DFT results

elementary step SiHN(CH3)2* → SiN(CH3)2* + H* at the Co/Si-terminated (100) surface of CoSi by r²SCAN+rVV10//rev-vdW-DF2 (remark: not checked against measurements; the slab's lower magnetic state isn't used) → ΔE of reaction with adsorbates at infinite separation 0.51 eV
gas-phase dissociative ionization e⁻ + AsH(NHMe)2 → As(NHMe)2⁺ + H + 2 e⁻ by PBE0-D3(BJ)//ωB97X-D3(BJ) (remark: not checked against measurements) → 0 K thermochemical threshold energy 8.72 eV
Si–N bond-breaking reaction between HF2⁻ and a cluster mimicking silicon nitride (Si(NHSiH3)2(OH)-NHSiH3) under aqueous conditions, 3 further explicit waters, etchant at 1 mol/L, an alternative to the lowest path found, associative path by PBE0-D3(BJ)/SMD//B3LYP-D4 (remark: this method missed its lab check; ωB97M-V's Si-N barriers are far below those from measured etch rates) → Δ‡G at 25 °C (greatest increase from the reactants or any preceding local minimum) 69.6 kJ mol⁻¹
CHNH2* → CHNH* + H* on the Al-terminated Al3Ta(110) surface by RPBE//rev-vdW-DF2 (remark: not checked against measurements) → ΔE of reaction with adsorbates at infinite separation 0.01 eV
AlMe3 adsorbed on fluorinated α-Al2O3(0001), with 5.1 terminal F and 5.1 bridging F per nm², coverage 0.73 per nm², intact by r²SCAN+rVV10 (remark: partly dissociated, with a bond stretched by over 18%; at best metastable, as a reacted form is lower in r2SCAN+rVV10) → net atoms-in-molecules (Bader) charge on the adsorbate 0.16 e, vacuum-level change caused by the adsorbate -1.22 eV
H/Ge(001)-(2×1), H-covered everywhere but the reaction site, reaction GeH4(g) → GeH3* + H* (dissociative adsorption; GeH3 goes to the Ge atom and H to the Sn atom) at the two atoms of one dimer (bare Ge and bare Sn), 2.56 nm² cell by HSE06-D3(BJ)//r²SCAN+rVV10 with a ωB97M-V cluster correction (remark: not checked against measurements) → adsorption energy before reaction, E(adsorbed) − E(separated) -0.45 eV
3-cation-layer free-standing (001) slab of α-PbO2-structured TiO2 (Pbcn), indexed on a 4.5 × 5.5 × 4.9 Å cell, bare by r²SCAN+rVV10 (remark: the same calculation in HSE06 missed its lab check; the k-mesh can miss a band edge) → ionisation energy I from bulk E_v (mean of top and bottom faces) 7.50 eV
Si2H6 on an otherwise clean Rh(111) surface, coverage 1.01 per nm², reacted: split into Si2H2 (on Rh) and 4 × H (on Rh), 4 Si-H bonds opened by rev-vdW-DF2 (remark: the same calculation in r2SCAN+rVV10 missed its lab check) → reactive adsorption energy relative to the gas-phase molecule (negative = exothermic) -5.91 eV
aqueous oxidation of the Si-Si bond of SiH2(OH)-Si(SiH3)2GeH3 (a cluster model of SiGe) by peracetic acid, 3 further explicit waters, etchant at 1 mol/L, multistep oxidation by ωB97M-V/C-PCM//B3LYP-D4 (remark: this method missed its lab check; the change with temperature is unreliable) → log10 of the pseudo-first-order Eyring rate constant per bond in s⁻¹ at 80 °C and 1 mol/L etchant -3.6
a-Si3N4 surface bearing 4.3 NH2 groups and 4.3 NH groups per nm², reaction [C5H9O2]* + MoO2Cl2 → Cl* + [C5H9O2]MoO2Cl at a full inhibitor layer of pivalic acid (bound by tBuCOOH + NH2* → C5H9O2* + NH3; 3.4 per nm²), 1.16 nm² cell by optB88-vdW//r²SCAN+rVV10 (remark: not checked against measurements; its edge-sharing tetrahedra may be unusually reactive; one patch of a glass that a learned potential made; the by-product is still bonded; the slab has a lower form) → reaction energy ΔE_r from isolated reactants to the intermediate before by-product release 0.98 eV
H-covered Si(001)-2×1 with rebonded SB steps, reaction Ge2H6(g) + H* → GeH3* + GeH4(g) (exchange with a surface group; the molecule's Ge atom gives one of its own H atoms to the leaving group, and takes the surface's) at a surface Si atom that is rebonded to a step, 4.73 nm² cell by ωB97M-V//r²SCAN+rVV10 (remark: not checked against measurements; the saddle covers only part of the step) → E_a from the adsorbed state 1.70 eV, ΔE‡ measured from the infinitely separated reactants 1.21 eV, E_b,rev referenced to the adsorbed products 1.65 eV, overall reaction barrier, maximum energy rise from any state to a subsequent state, including product desorption 1.70 eV
reactant complex of the gas-phase protolysis Si(CH3)3(N(CH3)2) + HCOOH → Si(CH3)2(N(CH3)2)(OCHO) + CH4, singlet by ωB97X-D3(BJ) → r_H–C (bond formed during the reaction) 3.21 Å, Mayer bond order of the H–C bond formed in the reaction 0.00